r2SCAN predicts that MoTi4C5 (C2/m) has a V/N of 10.1 Å3/atom.
r2SCAN predicts that BeCu3 (P4/mmm) has a V/N of 10.5 Å3/atom.